DFT results

compound  space group  case  functional  calculated energy band gap [eV]
SrAg2Al  R-3m  -  r2SCAN  0.00
Al6CoLa  No. 123  -  r2SCAN-L  0.00
Rb2AuH5  I4mm  -  HISS  2.86
GaCdSbSe  No. 160  -3% biaxial strain in the (0001) plane, other dimensions held  HSE06  1.00